Calculated properties

Q: What does r2SCAN give for Ba₃Y₂WO₉ (Immm, No. 71)?
A: The electron effective mass me* along the a direction is 0.60 mₑ, the electron effective mass along the c axis is 4.8 mₑ and the electron effective mass along b is 38 mₑ.

Q: What does r2SCAN give for Mg₈CuZn₂ (C2/m, No. 12)?
A: The copper 3d occupation number per atom is 9.9, the copper 3d band centre (filled states only, Fermi level at zero) is -3.28 eV, the zinc 3d occupation number per atom is 10 and the zinc 3d band centre (filled states only, Fermi level at zero) is -7.60 eV.

Q: What does r2SCAN give for Pt₄GaAl (Cmcm, No. 63)?
A: The interband ε2 averaged over 800–2500 nm is 42.

Q: What does r2SCAN give for SrPdAl₉ (P6₃/mmc, No. 194)?
A: The CIE 1976 lightness is 86, the CIE 1976 a* coordinate is 1, the CIE b* is -3 and the chroma (C*ab) is 3.